Calculated properties

Crystal; Symmetry; Theory; Result
AgC2N2H4S; P-1; r2SCAN+rVV10; "n(Ag 4d) per atom summed over filled states 9.8; barycentre of the filled part of the Ag 4d band referenced to the valence band edge Ev -2.68 eV; n(C 2p) per atom summed over filled states 2.5; barycentre of the filled part of the C 2p band referenced to the valence band edge Ev -5.55 eV; n(N 2p) per atom summed over filled states 3.9; barycentre of the filled part of the N 2p band referenced to the valence band edge Ev -5.30 eV"
K3ScNp2Te6; C2/m; r2SCAN+rVV10; "electron density-of-states effective mass 1.7 m_0; CB effective density of states at room temperature 5.7e+19 cm^-3; energy separation to the next conduction band of the same spin 0.05 eV; mh 1.9 m_0; hole density-of-states effective mass 1.7 m_0; effective density of states for holes at room temperature 5.3e+19 cm^-3"